First-principles data

1. AuLaSSrTe2 (space group Cmcm, orthorhombic): DFT-HSE06 computed max. energy gap near E_F 1.455 eV, computed E_gap (HOMO-LUMO) 1.455 eV